F* + H2* → H* + HF* on Mo(321) by RPBE//rev-vdW-DF2 (remark: not checked against measurements) → ΔEr (each adsorbed species calculated separately) 0.99 eV
OH-terminated m-ZrO2(-111) (4.5 bridging OH nm⁻²), C atom (in C9H24HfN3; bonded to 3 H and N; one of 3 alike) of the adsorbed product of the step O-H* + Hf(NEtMe)4 → O-Hf(NEtMe)3* + HNEtMe, coverage 0.75 per nm² by r2SCAN ΔSCF on r2SCAN+rVV10 geometries (remark: not checked against measurements; the product may have lower forms) → ΔBE(C 1s) relative to C bonded to 3 H and 1 N in Hf(NEtMe)4(g) -0.46 eV, initial-state term ΔE_init of the C 1s binding-energy shift from C with 3 H and one N as nearest neighbours in Hf(NEtMe)4 vapour 0.30 eV, relaxation contribution to the C 1s chemical shift, referenced to C bonded to 3 H and one N in the free Hf(NEtMe)4 molecule -0.76 eV
random bcc W0.5V0.5 at a shear displacement of b/2 on the (110) plane (b = 1/2[1-11]), without segregation by r²SCAN (remark: not checked against measurements) → γ_GSF 1334 mJ/m²
wurtzite-type AlN with ytterbium substituted on 25% of the cation sites, stress-free, one quasi-random Al36Yb12N48 cell by LDA (remark: not checked against measurements) → a-axis lattice parameter 3.247 Å, c lattice parameter 5.036 Å
Σ37 (43-70) twin boundary in WC-type TaN by RPBE (remark: not checked against measurements) → interfacial work of separation 3.52 J/m2
amorphous Si3N4 film surface with NH2 and NH site densities of 4.3 and 4.3 nm⁻², respectively, dichlorobis(cyclopentadienyl)hafnium adsorbed on a full inhibitor layer of acetylacetone (enol) (bound by Hacac + NH2* → C5H7O2* + NH3; 3.4 per nm²), 1.16 nm² cell by transition-state theory on optB88-vdW//r2SCAN+rVV10 (remark: not checked against measurements; one patch of a glass that a learned potential made; the slab has a lower form; with estimated vibrations) → Arrhenius desorption activation energy of the intact molecule at 250 °C 0.84 eV, 150 °C rate constant for desorption as the intact molecule, as log10(k/s⁻¹) 7.6, 250 °C rate constant for desorption as the intact molecule, as log10(k/s⁻¹) 9.6, 350 °C rate constant for desorption as the intact molecule, as log10(k/s⁻¹) 10.8
Sn–Ba pair (neutral atoms, isolated), lowest electronic state found by scalar-relativistic r2SCAN → E(HOMO) at a distance of 2.4 Å -2.98 eV, E(HOMO) at a distance of 2.6 Å -2.91 eV, E(HOMO) at a distance of 2.8 Å -2.67 eV
Cd_B in free-standing monolayer h-BN by r2SCAN+rVV10 with spin–orbit coupling (remark: such values missed their lab check) → (+1/0) donor level above the valence band -0.23 eV, vacuum-aligned ε(+1/0) -6.27 eV, acceptor ionization energy (0/-1) 1.89 eV, vacuum-aligned ε(0/-1) -4.15 eV
atomic F adsorbed on hydroxylated rutile SnO2(110), with 4.7 terminal OH and 4.7 bridging OH per nm², coverage 0.78 per nm² by r2SCAN+rVV10 (remark: at best metastable, as a reacted form is lower in r2SCAN+rVV10) → shortest F-O bond length between adsorbate and surface 2.03 Å, minimum H-bond length, surface O-H···F (H···acceptor distance) 1.41 Å
Heusler ScCu2In by r2SCAN with spin–orbit coupling (remark: not checked against measurements) → ballistic conductance per unit area across the (001) plane 0.530 ×10¹⁵ S/m², ballistic conductance per unit area across the (110) plane 0.541 ×10¹⁵ S/m², ballistic conductance per unit area across the (111) plane 0.578 ×10¹⁵ S/m², direction-averaged specific Sharvin conductance 0.552 ×10¹⁵ S/m²
pristine tungsten (110) substrate, surface W atom (bonded to H and 10 W, and to Cl of the adsorbate; level with the adsorbate-free surface's top heavy atom) beside reacted HCl (split into Cl (on W) and H (on W)), coverage 0.88 per nm² by r2SCAN+rVV10 (remark: other products may be lower) → tungsten–hydrogen bond length 2.03 Å, shortest W-W bond distance 2.71 Å, largest bond length d(W–W) 3.18 Å, length of the W-Cl bond to the adsorbed species 2.59 Å
amorphous HfO2 with 6.7×10¹⁴ OH/cm², (cyclopentadienyl)tris(dimethylamido)hafnium adsorbed on a full inhibitor layer of pyrrole (bound by pyrrole + OH* → C4H4N* + H2O; 3.3 per nm²), less one molecule per cell,, 1.19 nm² cell by optB88-vdW//r2SCAN+rVV10 (remark: not checked against measurements; one patch of a glass that a learned potential made) → adsorption energy for molecular (undissociated) adsorption, negative if favourable -1.65 eV
Co(CH3NC(CH3)NCH2) adsorbed at the Co/Si-terminated (100) face of CoSi by rev-vdW-DF2 → total net Bader charge summed over the adsorbate atoms -0.90 e, change in work function due to adsorption of one adsorbate per 1.17 nm² -1.14 eV, upper end of the adsorbate's harmonic vibrational spectrum 3057 cm⁻¹
an antiparallel bilayer of PtS2 on GaS midway between AbbA BaC and AbbA CbA stacking, sites lettered from the bottom, anions in capitals, strained to a common lattice by rev-vdW-DF2 (remark: not checked against measurements) → ΔV (top vacuum − bottom vacuum) -146.0 mV
gas-phase reaction Si(NEtMe)4 + H2S → Si(NEtMe)3(SH) + HNEtMe by r2SCAN-D4//PBE0-D3(BJ) (remark: not checked against measurements) → reaction enthalpy ΔHr at T = 298 K -0.6 kJ/mol
gas-phase dissociative electron attachment e⁻ + ZrCp2 → ZrCp + Cp⁻ by ωB97M-V//ωB97X-D3(BJ) (remark: not checked against measurements; a ground state's spin is unsure) → thermochemical onset at 0 K 3.14 eV
2H-WS2 (P63/mmc) with Nb on 2% of the W sites (3.7×10²⁰ cm⁻³), bulk layered crystal, periodic array of neutral dopants, at the undoped r2SCAN+rVV10 lattice, no spin-orbit coupling by TASK on r2SCAN+rVV10 geometries (remark: the same calculation in HSE06 missed its lab check) → calculated doping-induced change in the separation of the host-like conduction and valence band edges -0.032 eV
bare a-InGaZnO4 surface, surface Zn atom (bonded to 3 O, and to Cl of the adsorbate; 2.7 Å below the adsorbate-free surface's top heavy atom) beside intact adsorbed BCl3, coverage 0.86 per nm² by r2SCAN+rVV10 (remark: one small patch, and a learned potential made the glass; partly dissociated, with a bond stretched by over 18%; at best metastable, as a reacted form is lower) → shortest Zn-O bond distance 1.91 Å, largest bond length d(Zn–O) 1.96 Å, length of the Zn-Cl bond to the adsorbed species 2.59 Å
(101) face of alpha-cristobalite SiO2 carrying 4.9 hydroxyls per square nanometre as single silanols, Nb atom (bonded to 5 Cl, and to O of the surface) of intact adsorbed NbCl5, coverage 0.61 per nm² by HSE06 ΔSCF on r2SCAN+rVV10 geometries (remark: its lab check passed, but had no case like this; its calibration, in a metal, may not carry over; less sure for a transition metal in a compound) → Nb 3d5/2 core-electron binding energy (CEBE) from the adsorbate-free substrate's vacuum level on a scale anchored to one measured line 213.99 eV
interstitial H in the SiO2/Si(110) interface region, 3.4 Å into the Si from interface 2, bonded to 2 Si at charge +1, bonded to 1 Si at charge -1 by r²SCAN (remark: one site in one model; shallow levels aren't counted; its depth differs with its charge) → q(EF = E_VBM), Si 1 e, stable defect charge at the n-type limit of the Si gap (EF = E_CBM) -1 e
gaseous MoF5(SH), name: pentafluoro(sulfanyl)molybdenum by ωB97X-D3(BJ) → Mo Hirshfeld charge 1.02 e, lowest F Hirshfeld atomic charge -0.22 e, highest Hirshfeld charge on any F atom -0.18 e, sum of Hirshfeld atomic charges over the SH fragment 0.00 e
Ti–Mn pair (neutral atoms, isolated), lowest electronic state found, classical scattering by the repulsive part of the potential, Mn striking Ti at rest, by laboratory energy by scalar-relativistic r2SCAN (remark: not checked against measurements) → Sn(E = 215 eV) 297 eV Å², Sn(E = 644 eV) 565 eV Å², Sn(E = 2148 eV) 1050 eV Å², Sn(E = 6443 eV) 1560 eV Å²
amorphous Ga2O3, Ga atom (with a share of the trapped electrons; neighbours O at 1.96, 1.98, 2.01 and 2.16 Å; nearest metal Ga at 2.49 Å; 2.76 Å from the defect) at interstitial H (charge -1; as a hydroxyl; nearest metals Ga at 2.6 Å, Ga at 2.6 Å, Ga at 2.8 Å, Ga at 2.8 Å and Ga at 2.9 Å) by HSE06 on r2SCAN geometries (remark: such values missed their lab check; a learned potential made the glass; metals trap two of the electrons, and in HSE06 such forms are almost never as stable as charge +1) → nuclear quadrupole coupling constant C_Q of ⁷¹Ga -12.8 MHz, EFG tensor asymmetry 0.41
amorphous InZnO_x (In/Zn = 5/1), O atom (bonded to 4 In at 2.08 to 2.59 Å), defect-free, quenched sample 1 by r2SCAN with semicore states (remark: such values missed their lab check; a learned potential made the glass) → C_Q (e²qQ/h) of ¹⁷O -4.24 MHz